First-principles data

Within r2SCAN on r2SCAN+rVV10 geometries, a Cl atom (in C3H7ClSi; bonded to Si; accepting an H bond from O) of the adsorbed product of the step O-Si(nPr)Cl2* + H → O-Si(nPr)Cl* + HCl (earlier: Si(nPr)Cl3 binds at O-H and loses Cl as HCl) on α-cristobalite SiO2(101) with 4.9 single silanols per nm² (coverage 0.61 per nm²) (remark: the product may have lower forms) is found to have a Bader charge of Cl (ground state) of -0.75 e, a Bader charge of Cl (with the core hole, counting its charge) of 0.01 e and an adsorbate's gain of Bader electrons with the core hole (which overstates the charge transfer) of 0.12.
A free-standing 0.66 nm thick (100) film of CoSi (P213) (12 atomic layers, both faces Co/Si-terminated and cut 1.32 Å above the next Co/Si layer) was studied in r²SCAN (remark: magnetic here, unlike the bulk, perhaps spuriously; functionals differ widely on its moments), where its density of states at the Fermi level equals 0.369 states/(eV atom).
Within B2GP-PLYP-D3(BJ)//ωB97X-D3(BJ), the gas-phase dissociative electron attachment e⁻ + SnH3(OSiMe3) → SnH2(OSiMe3)⁻ + H (remark: not checked against measurements) is found to have a thermochemical threshold energy at 0 K of 0.76 eV.
Within rev-vdW-DF2, MoOI4 adsorbed on Si-terminated hexagonal MoSi2(10-11) is found to have a shortest bond from adsorbate Mo to surface Si of 2.52 Å, a shortest bond from adsorbate Mo to surface Mo of 3.16 Å, a shortest bond from adsorbate I to surface Si of 2.68 Å, a shortest bond from adsorbate I to surface Mo of 2.91 Å, a shortest bond from adsorbate O to surface Si of 1.74 Å and a longest Mo-I bond length within the adsorbate of 2.95 Å.